Computed values

| Compound | Symmetry | Theory | Theoretical E_g [eV] |
|---|---|---|---|
| Rb5AgSe3 | Cmc21 | r²SCAN | 2.16 |
| (PCl4)(Cl2)(Br3) | P1 | r2SCAN+D4 | 2.34 |